Calculated properties

When a Si dangling bond (backed by three Si, a centre of the Pb family) with added Br near the interface of structural model 3 of the Si(001)/SiO2 interface (0.9 angstroms inside the silicon from interface 1) is calculated with r2SCAN (remark: one site in one model; the site was built around H, so may be tight; a lower structure may be missing; not checked against measurements), the reaction energy ΔE for passivation with a reservoir of Br2 molecules (Fermi level in the middle of the silicon band gap, negative when exothermic) is -2.17 eV and the ΔE_pass (from HBr, 1/2 H2 released, E_F at Si midgap, negative if exothermic) is -1.64 eV.
When a silicon dangling bond (three oxygen neighbors) with added bromine near the interface between SiO2 and the polar faces of 4H-SiC (4.6 Å from interface 1 on the amorphous SiO2 side, Si-face (0001) 4H-SiC/SiO2 interface) is calculated with HISS (remark: one site in one model; the site was built around H, so may be tight; a lower structure may be missing; not checked against measurements), the energy change on passivation with the atomic chemical potential set by Br2 molecules and the Fermi level at the center of the 4H-SiC bandgap (negative if energy is released) is -2.22 eV and the passivation reaction energy (negative if exothermic) from HBr, releasing 1/2 H2, Fermi level at mid-gap of 4H-SiC is -1.65 eV.